formula & space group & case & method & remark & result \\
\hline
gaseous Ti(N(CH3)2)2(HCOO)Cp & - & - & ωB97X-D3(BJ) & - & dipole moment 1.35 D \\
monoclinic HfO$_{2}$ & P2$_{1}$/c, #14 & complex formed by oxygen-site carbon and an interstitial lithium atom, charge 0, spin 1/2, on the O site with 4 Hf at a mean 2.20 Å, about C1 symmetry, nucleus: O with 3 Hf at 2.04 to 2.15 Å, 2.9 Å from the atom with the most spin & DD-PBE0 on HSE06 geometries & the sign means little, as η is near 1 & quadrupole coupling eQVzz/h of ¹⁷O -0.68 MHz \\
amorphous SiO2 with 4.1 F per nm² & - & ligand transfer F* + HI → I* + HF, which hands I to a top Si atom (originally bonded to 3 O and 1 F), 1.45 nm² cell & RPBE//r2SCAN+rVV10 & r2SCAN+rVV10 missed its lab check on barriers; one patch of a glass that a learned potential made; the surface is metastable, as it has a lower form & activation barrier (from the adsorbed state) 1.57 eV; transition-state energy (relative to the separated reactants) 2.00 eV; reverse barrier (from the adsorbed products) 1.25 eV; overall barrier (largest rise from any state to a later one, desorption included) 2.00 eV \\
•Ga≡As3 defect near the Al$_{2}$O$_{3}$/In$_{0.5}$Ga$_{0.5}$As(110) interface & - & 1.2 Å into the In0.5Ga0.5As from interface 1, the upper (110) face of In0.5Ga0.5As against Al2O3, total charge +1, reaction: Ga-H + H on an anion → bare Ga + H2 & r2SCAN + transition-state theory with a kT/h prefactor & one path at one site in one model; an end point may not be fully relaxed; not checked against measurements & log10 of the zero-point-corrected forward rate per second (at 125 °C) -0.5; log10 of the zero-point-corrected forward rate per second (at 400 °C) 5.2 \\
RuSi & Pm$\bar{3}$m, #221 & suspended (110)-oriented film, 1.86 nm in thickness,, 9 atomic layers thick, [001] transport direction, T = 300 K & PBEsol + non-self-consistent spin-orbit coupling on rescaled r2SCAN geometries & not checked against measurements & ballistic conductance per width (Fermi level shifted by -0.2 eV) 15.1 G₀/nm; ballistic conductance per width (Fermi level shifted by -0.1 eV) 15.6 G₀/nm; ballistic conductance per width (Fermi level shifted by +0.1 eV) 14.9 G₀/nm; ballistic conductance per width (Fermi level shifted by +0.2 eV) 13.9 G₀/nm \\
aqueous reaction Si(OH)$_{3}$-NH$_{2}$ + OH⁻ (Si–N scission, SiN_x cluster model) & - & 2 additional explicit H₂O, etchant at 1 mol L⁻¹, associative reaction path & LC-ωPBE-D3(BJ)/SMD//B3LYP-D4 & this method missed its lab check & Gibbs energy of the third intermediate relative to the separated reactants (adduct, 25 °C) -4.9 kJ/mol; Gibbs energy of the fourth transition state relative to the separated reactants (Si-N breaks, 25 °C) 1.1 kJ/mol; Gibbs energy of the product complex relative to the separated reactants (25 °C) -57.9 kJ/mol \\
freestanding ZrO$_{2}$ membrane with (101) faces and 8 cation layers, derived from the polar oIII polymorph (Pca2_1) & - & clean slab at +1.5% equibiaxial strain, polar axis along [001] & r2SCAN+rVV10 & not checked against measurements; it may have no barrier to the lower form; only metastable & polar displacement in the film's middle as a share of the bulk's (along the bulk's direction) 72 %; polar displacement of the cations relative to the anions in the film's middle (in-plane magnitude) 0.212 Å; polar displacement of the cations relative to the anions in the film's middle (toward the positive face) 0.073 Å \\
MgZnO$_{2}$ (Pmc21) with 6.25% of the Zn sites occupied by W (1.3×10²¹ cm⁻³) & - & ordered alloy, periodic array of neutral dopants, at the undoped r2SCAN lattice, site symmetry 1, no spin-orbit coupling & TASK on r2SCAN geometries & not checked against measurements; another form is close in energy, and other methods may prefer it & shift of the valence band edge on doping (aligned at the host's cores) -0.061 eV; spectral weight kept by the valence band edge 83 %; share of the valence band edge on W 0.1 %; spin splitting of the valence band edge (minority minus majority) 0.002 eV \\
V_O near the amorphous-Al$_{2}$O$_{3}$/ZnO(11$\bar{2}$0) interface & - & 0.5 Å into the ZnO from interface 1, total charge +2, reaction: H in the O vacancy + H on a nearby anion → the vacancy + H2 & r2SCAN & one path at one site in one model; the reactants have a lower arrangement; only H's modes are counted; not checked against measurements & zero-point correction to the forward barrier (with hydrogen) -0.101 eV; zero-point correction to the forward barrier (with deuterium) -0.071 eV; zero-point correction to the reverse barrier (with hydrogen) 0.000 eV; zero-point correction to the reverse barrier (with deuterium) 0.000 eV; zero-point correction to the reaction energy (with hydrogen) -0.101 eV; zero-point correction to the reaction energy (with deuterium) -0.071 eV \\
1T-HfS2 & P-3m1 & K on Hf's site & DD-RSH-CAM & - & distance from the K atom to its nearest neighbour, S (charge +1) 2.87 Å; displacement of the K atom from the lattice site (charge +1) 2.34 Å; distance from the K atom to its nearest neighbour, S (charge -1) 2.85 Å; displacement of the K atom from the lattice site (charge -1) 1.87 Å; distance from the K atom to its nearest neighbour, S (charge -3) 2.82 Å; displacement of the K atom from the lattice site (charge -3) 0.05 Å \\
freestanding Hf$_{0.5}$Zr$_{0.5}$O$_{2}$ membrane with (101) faces and 4 cation layers, derived from the polar oIII polymorph (Pca2_1) & - & polar c axis, layer-by-layer Hf/Zr ordering, OH⁻ and H⁺ adsorbed on the positive and negative faces respectively, each at 1 per 37 Å² & r2SCAN+rVV10 & not checked against measurements; the bare film is only metastable; sensitive to the arrangement of H & change in ionisation energy from the bare film (from the bulk band edge, mean of both faces) 0.08 eV \\
HfC & Fm$\bar{3}$m, #225 & manganese diffusion via vacancies, Hf-site substitutional–vacancy pair, vacancy also on the Hf site & RPBE on r2SCAN geometries & the same calculation in r2SCAN missed its lab check; a lower path may be missing & activation energy of diffusion at a fixed vacancy concentration 3.49 eV \\
rutile SnO2 & P42/mnm & Co on Sn's site, net spin 2 μB at charge +1 and 1 μB at charge 0 & HSE06 + one-dimensional multiphonon theory & the spin is unsure; other routes probably dominate; such values missed their lab check badly, and real capture can be far faster & direct multiphonon capture cross-section at 300 K (hole capture at charge 0) 2.5e-19 cm²; direct multiphonon capture cross-section at 150 K (hole capture at charge 0) 2e-19 cm²; direct multiphonon capture cross-section at 450 K (hole capture at charge 0) 3.1e-19 cm²; direct multiphonon capture coefficient at 300 K (hole capture at charge 0) 2.5e-12 cm³/s; activation energy of the capture cross-section near 300 K (hole capture at charge 0) 0.01 eV \\
initially bare InP(110), after adsorbing 12.2 Br per nm² & - & 1.47 nm² cell & r2SCAN+rVV10 & a rebuilt layer, which a real surface needn't reach; from a provisional projection & mean Br-In ICOHP (added Br bonded to 1 In) -5.36 eV; mean Br-In bond order ICOBI (added Br bonded to 1 In) 0.88 \\
amorphous mixed oxide of indium, gallium and zinc in the atomic proportions 2:3:1 & - & Zn atom (bonded to 5 O; 3.35 Å from the defect) at an O vacancy with one H 6.0 Å away (charge -1; as H on metal; the missing O was bonded to 1 In and 2 Ga; the metals nearest to the vacant site are In at 2.0 Å, Zn at 2.3 Å, Ga at 2.5 Å, Ga at 3.0 Å and In at 3.1 Å) & LAK on r2SCAN geometries & such values missed their lab check; a learned potential made the glass; it may ionize in a larger cell; metals trap two of the electrons, and in HSE06 such forms are almost never as stable as charge +1 & quadrupole coupling C_Q of ⁶⁷Zn -10.8 MHz \\
bilayer of GaSe-type Ga2SSe (S-Ga-Ga-Se from the bottom) in AbbA BccB stacking & - & bottom-up stacking notation, uppercase anions & optB86b-vdW & not checked against measurements & electrostatic potential step (vacuum above minus below) 476.2 mV; interlayer shear mode of rigid layers 14.9 cm-1; interlayer breathing mode of rigid layers 27.0 cm-1 \\